Calculations on tetragonal LiSrBi₂I (P4/nmm) with r2SCAN+rVV10, for the best-conducting or the mean polarisation yield a lowest plasmon energy (best-conducting or mean polarization) of 14.21 eV.